Computed values

With r²SCAN-D4//ωB97X-D3(BJ), we obtain for the gas-phase dissociative ionization e⁻ + AgCl(N2) → Ag(N2)⁺ + Cl + 2 e⁻ (remark: not checked against measurements) a 0 K thermochemical threshold energy of 10.95 eV.
Calculations on the gas-phase dissociative electron attachment e⁻ + InMe(NMe2)2 → In(NMe2)2 + CH3⁻ with ωB97M-V//ωB97X-D3(BJ) (remark: not checked against measurements) yield a 0 K thermochemical threshold energy of 2.68 eV.